Task: estimate the DFT (r2SCAN) result for Rb₂MnBr₆ (Fm-3m).
Answer: magnetization M 0.0 μ_B/atom

Q: What does DFT (r2SCAN) give for KCuTe₂ (P4/nmm)?
A: The D_calc is 5.02 g cm⁻³, the formation energy with respect to competing phases is 16 meV atom⁻¹, the cohesive energy per atom is 2.89 eV per atom and the DOS at EF is 0.40 per eV per atom.

Task: estimate the DFT (r2SCAN) result for Tl₂CdSnSe₄ (I-42m).
Answer: formation energy from the elements -0.6 eV per atom

Task: estimate the r²SCAN+rVV10 result for Cs₄Cu₃(SeO₃)₄ (P-1).
Answer: formation energy from the elements -1.2 eV per atom

Q: What does DFT (r2SCAN) give for NiBe₃ (I4/mmm) (without spin polarization)?
A: The D_calc is 4.26 g cm⁻³, the cohesive energy per atom is 4.30 eV per atom and the DOS at EF is 0.23 per eV per atom.

Task: estimate the an independent-particle absorption spectrum (r²SCAN+rVV10, shifted to HSE06's gap) result for LiPbF₃ (P6₃) (gap: HSE06, wavelength: 589, thickness: 500).
Answer: calculated absorption onset offset E_onset − Eg 0.00 eV, spread in the absorption edge across light polarizations 0.33 eV, absorption coefficient at 589 nm 0.00 per μm, photovoltaic efficiency limit for an absorber thickness of 500 nm 0.0 %, index of refraction at 589 nm 1.80 and birefringence at 589 nm 0.021

Task: estimate the hybrid DFT (HSE06) result for Lu₁₁Ag₉F₄₂ (P4/m).
Answer: calculated smallest direct band-gap energy Eg,dir 4.41 eV, D_calc 7.19 g cm⁻³ and formation energy with respect to competing phases 110 meV atom⁻¹

Task: estimate the r²SCAN+rVV10 result for Tl₂Ca₃(CN₂)₄ (C2/m).
Answer: magnetization M 0.0 μ_B/atom

Task: estimate the r²SCAN+rVV10 result for 1T-tantalum ditelluride (P-3m1).
Answer: magnetization M 0.0 μ_B/atom

Q: What does r²SCAN+U give for CuNiMnO₄ (Imma)?
A: The magnetization M is 0.6 μ_B/atom.

Task: estimate the r²SCAN+U result for V₃MoO₆ (R3).
Answer: atomic volume 11 Å3/atom

Task: estimate the r²SCAN+rVV10 result for CuGaTeI (P3m1).
Answer: atomic volume 28 Å3/atom